| Formula | Symmetry | Case | Theory | Remark | Result | experiment |
|---|---|---|---|---|---|---|
| LiCs₂NF₆ | #225 | at 3 GPa | DFT (PBEsol) | - | electron effective mass 1.81 m_e | - |
| InSbSSe₂ | #156 | - | rev-vdW-DF2 | - | hole mass (harmonic mean over directions) 0.446 m_e | - |
| CaPd5 | F-43m | - | DFT (PBEsol) | - | density 9.452 g/cm³; mean distance to the nearest neighbour 2.753 Å; lattice constant a 7.381 Å; mean distance from the Ca site to its 16 nearest neighbours 3.095 Å | - |
| Hg₅CdSSe₅ | #156 | - | Stillinger-Weber (force field) | - | lowest optical phonon at the zone centre (negative if imaginary) 23.94 cm⁻¹ | - |
| Cu6AuSn | P-6m2 | - | SevenNet-l3i5 (machine-learned potential) | - | formation energy 0.0 eV/atom | - |
| GaFe₅ | #123 | on the lattice of Fe5Si | r2SCAN+rVV10 | - | magnetic moment 2.1 μB/atom | - |
| Zn₂PdK₂Cl₈ | #12 | - | hybrid DFT (HSE06) | doubtful: it includes the strain energy of another functional's geometry | formation energy -1.4 eV/atom | - |
| Tl₂WOF₅ | #107 | - | DFT-LDA | doubtful: the average over energy may be far from the value at the Fermi level itself, and can even change the other way | density of states within about 0.2 eV of the Fermi level 0.609 states/eV per atom | - |
| Sn₆CoLa | #123 | - | r2SCAN+rVV10 | - | volume 26 Å³/atom | - |
| Ni₃PtFe₂Cr₂ | #107 | - | DFT (r2SCAN) | doubtful: it relaxed to a cell whose proportions differ from the given one's by over 8% | elastic constant C13 154.1 GPa; elastic constant C33 292.8 GPa; elastic constant C44 119.5 GPa; largest spin moment on one atom 3.110 μB; Poisson's ratio (Hill average) 0.288; longitudinal speed of sound in a polycrystal 5.469 km/s | - |
| Ti2CSn | Ama2 | - | DFT (r2SCAN) | - | density 5.007 g/cm³; mean distance to the nearest neighbour 2.030 Å; lattice constant a 3.189 Å; lattice constant b 9.269 Å; lattice constant c 10.16 Å; mean distance from the Ti site to its first shell of neighbours 1.971 Å | Ti2CSn (P63/mmc): density = 6.4 g/cm³ (theoretical density from lattice parameters) |
| HfZnGa2 | P4/mmm | - | DFT (PBEsol) | - | bulk modulus 118 GPa | - |